Crystal, System, Theory, Remark, "ΔEB(Zn 1s, initial state) with respect to the pristine-film Zn average [eV]", Initial-state chemical shift of the Zn 1s XPS binding energy from the same atom's defect-free value [eV]
InGaZnO₄ in a low-density amorphous state at 5.24 g/cm³, "Zn atom (bonded to 3 O; 2.32 Å from the defect) at an O vacancy holding one H (charge +1; as H on metal; the missing O was bonded to 1 In and 2 Zn; nearest metals In at 1.9 Å, Zn at 2.2 Å, Zn at 2.3 Å, Zn at 3.3 Å and In at 4.1 Å)", r2SCAN, "not checked against measurements; a learned potential made the glass; includes a lasting rearrangement of the glass; without the cell's charged background, about 0.2 eV higher per unit of positive charge; with the core hole its sign may differ", 0.45, 0.25